DFT results

quartz (silicon dioxide) in P3221, V(O)-V(Si) complex, net charge -2 e / r2SCAN / net Bader charge of one oxygen atom located 0.7 Å from the centre of the defect -1.61 e / net Bader charge of one silicon atom located 1.0 Å from the centre of the defect 3.22 e / net Bader charge of one oxygen atom located 2.1 Å from the centre of the defect -1.62 e / net Bader charge of one silicon atom located 2.3 Å from the centre of the defect 3.23 e / net Bader charge of one oxygen atom located 2.3 Å from the centre of the defect -1.59 e / net Bader charge of one oxygen atom located 3.1 Å from the centre of the defect -1.62 e